DFT results

KRbPd3Te4 (Fdd2)
functional: WC
remark: doubtful: it includes the strain energy of another functional's geometry
formation energy referenced to the Fddd phases of Rb2Pd3Te4 and K2Pd3Te4: 1.360 meV atom⁻¹

K3RbPd6Te8 (C2)
functional: WC
remark: doubtful: it includes the strain energy of another functional's geometry
formation energy referenced to the Fddd phases of Rb2Pd3Te4 and K2Pd3Te4: 0.626 meV atom⁻¹